homogeneous gas-phase protolytic reaction between RuCl4 and N2H4 producing Ru(NH2NH)Cl3 and HCl by r2SCAN-D4//ωB97X-D3(BJ) (remark: the same calculation in ωB97M-V missed its lab check on activation energies; a ground state's spin is unsure; spin-contaminated) -> ΔH‡(298 K) relative to separated reactants on the singlet surface -73.0 kJ mol⁻¹
protolysis of Ru(Et)Cp(CO)2 with CH3SH in the gas phase, yielding Ru(C2H5)(CH3S)(CO)2 + CpH by PBE0-D3(BJ)//ωB97X-D3(BJ) (remark: the same calculation in ωB97M-V missed its lab check on activation energies; the saddle lies below the separated products; part of the path wasn't followed, so the barrier may be higher) -> ΔH‡(298 K) relative to separated reactants on the singlet surface 90.2 kJ mol⁻¹